Computed values

bixbyite In2O3 [Ia-3, no. 206], (Sn_In + O_i) complex, charge +1, C1 symmetry, local vibrational mode: the only one found about its light atoms, mainly a stretch of O-O by HSE06 at r2SCAN's lattice (remark: its lab check passed, but had no case like this) -> ω_harm 1018 cm⁻¹
2×2 adatom structure of clean Si(111), reaction AsCl3(g) → AsCl2* + Cl* (dissociative adsorption; AsCl2 goes to the Si rest atom and Cl to the Si adatom) at an adatom and the nearest rest atom (bare Si and bare Si), 1.54 nm² cell by r2SCAN+rVV10 -> new As-Si bond length in the product 2.44 angstrom, new Cl-Si bond length in the product 2.07 angstrom
interstitial H near the interface of Si3N4 on GaN(1-100), 5.8 Å into the GaN from interface 2, bonded to 1 Ga + 1 N at charge +1, bonded to 3 Ga at charge -1 by HSE06 hybrid DFT (remark: one site in one model; the H stays a proton, with its electrons on the stack's own atoms; this method missed its lab check) -> A_iso(69Ga) of the atom with the highest spin population, q = 0 2071.4 MHz
clean Ir(111) surface, band of the antisymmetric deformation of CH3 bonded to N (the higher in wavenumber of 2 such; 2 modes per cell) at the reacting site before the step NMe2* + H* → HNMe2 (earlier: HNMe2 dissociates at a bond to H), 1.0 nm² cell by r2SCAN+rVV10 (remark: such values missed their lab check in r2SCAN+rVV10) -> lowest harmonic normal-mode frequency within the band 1445 cm⁻¹, harmonic vibrational frequency of the band's highest mode 1464 cm⁻¹
amorphous InGaZnO4, O atom (neighbours Ga at 1.90 Å (which has 4 O), Zn at 2.00 Å (4 O), Zn at 2.06 Å (3 O), Zn at 2.10 Å (4 O); 3.1 Å from the defect) at an O vacancy holding one H (charge 0; as H on metal; the missing O was bonded to 3 In and 1 Zn; nearest metals Zn at 1.8 Å, In at 1.9 Å, In at 2.3 Å, In at 2.3 Å and Ga at 3.5 Å) by LAK on r2SCAN geometries (remark: a learned potential made the glass; it may ionize in a larger cell; this form is never the stable one in HSE06) -> Ns↑ − Ns↓ in the atom's PAW sphere 0.009 electrons, p-projected spin density integrated over the atomic PAW sphere 0.029 electrons
gas-phase dissociation BCl2(OPh) → BCl(OPh) + Cl by CCSD(T)//ωB97X-D3(BJ) (remark: not checked against measurements) -> bond cleavage energy at 0 K 5.13 eV
bilayer of α-In2Se3-type Ga2Te3 (fourfold side up) on α-In2Se3-type Ga2Te3 (fourfold side down) in AbBcA CaBbC stacking, sites lettered from the bottom, anions in capitals by rev-vdW-DF2 with spin-orbit coupling (remark: not checked against measurements; rough, as the gap is nearly or fully closed; a layer's own planes slip at some shifts, so it may keep its form only by symmetry) -> absolute Γ-point VBM position (referenced to the vacuum above) -4.448 eV, share of the VBM partial charge density in layer 1 from the bottom 50 %, share of the VBM partial charge density in layer 2 from the bottom 50 %, M-valley conduction band edge Ec relative to the vacuum level on the upper side -4.578 eV, proportion of the conduction-band-edge state localised in layer 1 from the bottom 50 %, proportion of the conduction-band-edge state localised in layer 2 from the bottom 50 %
step from cyclo[C(CHCH3)CHCHCHCH]* and O* (initial state) to cyclo[C(CHCH2)CHCHCHCH]* and OH* (final state) on the Rh(100) facet by r2SCAN+rVV10//rev-vdW-DF2 (remark: not checked against measurements) -> energy of reaction with all species adsorbed separately -0.39 eV
Bi_5 on bare Ge(100)-p(2×2) with tilted (buckled) dimers, lowest form found, unreacted with the surface by DFT (PBEsol) (remark: the same calculation in r2SCAN+rVV10 missed its lab check; may include a change of the surface itself) -> average adatom–adatom binding energy per atom of the cluster, isolated-adatom reference (positive = attractive) 0.48 eV, adatom detachment energy (one atom, final state an isolated adatom) 0.06 eV
TiSi2 [Cmcm], dissolved Zn, rich limits set by the pure elements or spontaneous vacancies, ignoring other compounds by optB86b-vdW on r2SCAN geometries (remark: the same calculation in r2SCAN missed its lab check) -> Q (V_Si mechanism, equilibrium, Ti-rich, from the most stable site) 0.82 eV, Si-rich equilibrium activation enthalpy of diffusion via V_Si, with its most stable site as the zero of energy 1.67 eV
single Cl-for-O substitution in an amorphous oxide with cation composition In:Ga:Zn = 1:1:4, at an O site originally bonded to Ga at 1.85 Å, Ga at 1.85 Å, Zn at 1.92 Å by r2SCAN meta-GGA (remark: a learned potential made the glass; not checked against measurements; one site in one model) -> Fermi level, counted upwards from the conduction band minimum, at which the ion takes two electrons and parts into a neutral O vacancy and a distant ion (charge +1) 0.30 eV
pristine ZrN(100), ordered monolayer of the thiol C6H6S (R-SH → RS* + ½ H2, R = phenyl), 4.77 molecules per nm², 2 per cell by r2SCAN+rVV10 on rev-vdW-DF2 geometries (remark: this kind of calculation missed its lab check; such changes were mostly too negative) -> work function change upon coating 1.04 eV
wurtzite AlN [P63mc], Au on Al's site, charge -2, atom: N with 3 Al at 1.81 Å and 1 Au at 2.29 Å, 2.3 Å from the defect by r2SCAN ΔSCF (remark: such values missed their lab check) -> N 1s core-level shift (CLS) referenced to the ideal bulk crystal -2.04 eV, initial-state N 1s binding-energy shift with respect to the pristine crystal -1.71 eV, screening contribution to the N 1s binding-energy shift with respect to the pristine crystal -0.33 eV
an O vacancy with added NH near the interface of amorphous HfO2 on monolayer WSe2, 2.0 Å into the amorphous HfO2 from interface 1 by HSE06+D3(BJ) (remark: one site in one model; one charge is only metastable; the glass itself may hold the carrier; the passivant doesn't stay bonded at the defect; this method missed its lab check) -> thermodynamic charge transition level ε(0/-2) relative to the valence band maximum of monolayer WSe2 2.16 eV
hydroxylated anatase TiO2(001), with 4.7 terminal OH per nm², surface O atom (bonded to 3 Ti, and to Hf of the adsorbate; 1.8 Å below the adsorbate-free surface's top heavy atom; one of 2 alike) beside intact adsorbed HfBr4, coverage 0.78 per nm² by HSE06 ΔSCF on r2SCAN+rVV10 geometries (remark: its lab check passed, but had no case like this; the real surface's full reconstruction is left out) -> BE(O 1s) relative to E_vac of the surface prior to adsorption (single-line experimental calibration) 536.01 eV, XPS chemical shift of O 1s from the substrate component 0.25 eV
gas-phase ion-pair formation e⁻ + Te(SMe)2 → Te(SMe)⁻ + SMe⁺ (rearranged) + e⁻ by B2GP-PLYP-D3(BJ)//ωB97X-D3(BJ) (remark: not checked against measurements) -> thermochemical onset at 0 K 8.14 eV